Simulation summary

[HSE06 hybrid DFT] CuSO3 (C2/m): calculated energy band gap of an isolated layer = 2.84 eV